According to r2SCAN molecular dynamics, one impact of a neutral 25 eV C atom on p(2×2)-reconstructed clean Si(100) with buckled dimers (incidence: normal, aim offset: 0.1 Å from the highest Si, impact parameters: 0.10 Å (Si, top) and 1.82 Å (Si, 1.4 Å below top), slab: 0 K, depth origin: highest host atom (negative = above)) (remark: one trajectory, not a mean) has an Ek(projectile) at t = 0.4 fs of 25.29 eV, an Ek(projectile) at t = 3.6 fs of 25.81 eV, an Ek(projectile) at t = 6.6 fs of 26.98 eV, an Ek(projectile) at t = 9.6 fs of 26.97 eV, an Ek(projectile) at t = 13.2 fs of 3.66 eV and an Ek(projectile) at t = 15.1 fs of 1.91 eV.

At the r2SCAN molecular dynamics level, one impact of a neutral 25 eV F atom on single-layer MoS₂ nanosheet (along the surface normal, aim point offset 0.1 Å from the uppermost Mo atom, line of flight 1.77 Å from a top-layer S and 1.80 Å from a second top-layer S, substrate at 0 K, depths positive below the host's highest atom, negative above) (remark: one trajectory, not a mean) shows an Ek(projectile) at t = 25.1 fs of 2.56 eV, an Ek(projectile) at t = 32.8 fs of 8.47 eV, an Ek(projectile) at t = 39.5 fs of 8.49 eV, an Ek(projectile) at t = 46.4 fs of 8.11 eV, an Ek(projectile) at t = 60.6 fs of 7.33 eV and an Ek(projectile) at t = 68 fs of 7.16 eV.

According to r2SCAN molecular dynamics, one impact of a neutral 5 eV H atom on clean (100) surface of TiN (at normal incidence, trajectory 1.08 Å from the outermost N and 1.12 Å from Ti lying 0.2 Å below the top, 0 K substrate, depths referenced to the uppermost host atom, positive downward, negative above it) (remark: the total energy wasn't well conserved; one trajectory, not a mean; leaves out the loss to the electrons, which may be larger) has an Ek(projectile) at t = 13 fs of 0.45 eV, an Ek(projectile) at t = 15.2 fs of 3.02 eV, an Ek(projectile) at t = 19.7 fs of 3.86 eV, an Ek(projectile) at t = 22 fs of 3.83 eV, an Ek(projectile) at t = 24.3 fs of 3.92 eV and an Ek(projectile) at t = 28.9 fs of 3.72 eV.

According to r2SCAN molecular dynamics, one impact of a neutral 15 eV Ar atom on rearranged amorphous Al₂O₃ with F (impinging along the normal, 0.1 Å off the middle of the widest gap between top atoms, lateral distances 0.39 Å to Al sitting 1.4 Å below the top and 1.55 Å to O sitting 0.9 Å below the top, 0 K slab, depths referenced to the host's top atom (positive below, negative above)) (remark: one trajectory, not a mean; a learned potential made the glass) has an Ek(projectile) at t = 71.8 fs of 1.72 eV, an Ek(projectile) at t = 92.3 fs of 1.91 eV and an Ek(projectile) at t = 114.8 fs of 1.92 eV.

According to r2SCAN molecular dynamics, one impact of a neutral 25 eV N atom on rearranged form of bare β-Si3N4(0001) (incident along the normal, aimed at a point 0.1 Å from the highest Si atom, on a line that passes 0.10 Å from Si 0.6 Å below the top and 1.66 Å from N at the top, slab at 0 K, depths below the host's highest atom, negative above it) (remark: one trajectory, not a mean) has an Ek(projectile) at t = 0.5 fs of 25.03 eV, an Ek(projectile) at t = 3.9 fs of 25.02 eV, an Ek(projectile) at t = 7.3 fs of 24.82 eV, an Ek(projectile) at t = 10.7 fs of 23.86 eV, an Ek(projectile) at t = 14.2 fs of 3.87 eV and an Ek(projectile) at t = 17.6 fs of 3.03 eV.

At the r2SCAN molecular dynamics level, one impact of a neutral 25 eV Xe atom on SiO₂ (amorphous, 1.4 free OH/nm²) (normal incidence, impact parameters 0.34 Å to O (0.6 Å deep) and 1.46 Å to Si (1.2 Å deep), slab at 0 K, depth measured from the topmost host atom, positive inward) (remark: the total energy wasn't well conserved; one trajectory, not a mean; a learned potential made the glass) shows an Ek(projectile) at t = 1.3 fs of 25.03 eV, an Ek(projectile) at t = 11.8 fs of 24.91 eV, an Ek(projectile) at t = 22.3 fs of 23.90 eV, an Ek(projectile) at t = 34.3 fs of 18.94 eV, an Ek(projectile) at t = 37.3 fs of 17.22 eV and an Ek(projectile) at t = 47.8 fs of 12.39 eV.

At the r2SCAN molecular dynamics level, one impact of a neutral 25 eV He atom on adsorbate-free W(100) (normal incidence, impact parameters 1.21 and 1.58 Å to two top-layer W atoms, slab at 0 K, depth measured from the topmost host atom, positive inward) (remark: one trajectory, not a mean) shows an Ek(projectile) at t = 0.4 fs of 24.95 eV, an Ek(projectile) at t = 2.3 fs of 24.81 eV, an Ek(projectile) at t = 4.1 fs of 24.44 eV, an Ek(projectile) at t = 6 fs of 23.37 eV, an Ek(projectile) at t = 8 fs of 19.06 eV and an Ek(projectile) at t = 10.3 fs of 15.04 eV.

At the r2SCAN molecular dynamics level, one impact of a neutral 50 eV Ar atom on (100)-oriented Si₀.₅Ge₀.₅ (2×1 surface reconstruction, termination of 1 Cl/dimer atom) (tilted 55° from normal incidence, impact parameter 1.64 Å relative to Cl 2.0 Å above the top and 1.44 Å relative to Cl 1.9 Å above the top, 0 K, depth referenced to the highest host atom (negative above)) (remark: one trajectory, not a mean) shows an Ek(projectile) at t = 26.8 fs of 44.17 eV, an Ek(projectile) at t = 31.2 fs of 43.01 eV, an Ek(projectile) at t = 38.9 fs of 31.45 eV, an Ek(projectile) at t = 46.4 fs of 30.47 eV, an Ek(projectile) at t = 63.3 fs of 25.83 eV and an Ek(projectile) at t = 81.2 fs of 21.19 eV.

According to r2SCAN molecular dynamics, one impact of a neutral 15 eV Ar atom on p(2×2)-reconstructed clean Ge(100) with buckled dimers (normal incidence, aimed at a point 0.1 Å from the middle of the widest gap between the top atoms, trajectory passing 1.88 Å from a Ge atom 1.6 Å below the top and 0.26 Å from a Ge atom 3.0 Å below the top, slab at 0 K, depth measured down from the host's highest atom, negative above it) (remark: one trajectory, not a mean) has an Ek(projectile) at t = 1.3 fs of 15.03 eV, an Ek(projectile) at t = 8.9 fs of 15.01 eV, an Ek(projectile) at t = 16.6 fs of 14.83 eV, an Ek(projectile) at t = 24.3 fs of 14.12 eV, an Ek(projectile) at t = 32.4 fs of 11.79 eV and an Ek(projectile) at t = 41.9 fs of 6.10 eV.

At the r2SCAN molecular dynamics level, one impact of a neutral 25 eV Ar atom on m-HfO₂(1̄11) fluorinated to 18.3 F atoms/nm² (tilted 55° from normal incidence, impact parameter 1.85 Å relative to F 1.2 Å above the top and 0.91 Å relative to F 0.9 Å above the top, 0 K, depth referenced to the highest host atom (negative above)) (remark: the total energy wasn't well conserved; one trajectory, not a mean) shows an Ek(projectile) at t = 165.5 fs of 3.10 eV.